First-principles data

Formula  Space group  Case  Method  Remark  Result
VHfCN  P4/mmm, #123  biaxially strained by -1% in the (001) plane  PBE  doubtful  spin polarisation near the Fermi level 9.05 %; largest spin moment on one atom 0.200 μB; energy relative to the unstrained cell 4.149 meV/atom
Mn3Co6Ga2Sb  P-3m1, #164  -  PBE  doubtful: the average over energy may be far from the value at the Fermi level itself, and can even change the other way  spin polarisation near the Fermi level 55.19 %
TiTaNbCo9  Amm2, #38  -  PBE  doubtful  spin polarisation near the Fermi level -46.79 %
Rb2CrF6  Fm-3m, #225  -  PBE  -  spin polarisation near the Fermi level 100 %; largest spin moment on one atom 1.875 μB
MnFe2Co2  Fmmm  +2.25% biaxial strain in the (001) plane  PBEsol  -  spin polarisation near the Fermi level 4.93 %; largest spin moment on one atom 2.435 μB; mean in-plane stress, positive in tension 6.958 GPa
Bi2FeAlO6  Fm-3m, #225  -  PW91  -  spin polarisation near the Fermi level -96.85 %
CuFe7C2  P4/mmm, #123  -  AM05  -  spin polarisation near the Fermi level -34.35 %; largest spin moment on one atom 2.954 μB
VSn2S6  -  free-standing 2D crystal, biaxially strained in plane by +2%  PBEsol  -  spin polarisation near the Fermi level 89.17 %; largest spin moment on one atom 0.920 μB; energy relative to the unstrained cell 6.793 meV/atom; mean in-plane stress, positive in tension 1.583 N/m
Mn3Co5  Im-3m, #229  -  PBEsol  -  spin polarisation near the Fermi level 3.32 %; largest spin moment on one atom 2.718 μB
TaV2MoSe6  R3, #146  biaxially strained by +0.75% in the (0001) plane  PBE  doubtful: the average over energy may be far from the value at the Fermi level itself, and can even change the other way  spin polarisation near the Fermi level 17.25 %
CaRuO2Se  P4/mmm, #123  -  PW91  doubtful  spin polarisation near the Fermi level 11.82 %; largest spin moment on one atom 0.227 μB
Co2CuIn  P3m1, #156  -  PW91  doubtful  spin polarisation near the Fermi level -50.23 %